First-principles data

According to DFT-PBEsol, Ag2GeS3 (Cc) (+3% equibiaxial strain in (001)) (remark: doubtful: the gap is so narrow that the bands may be inverted) has an average electron effective mass of 0.09 m_e.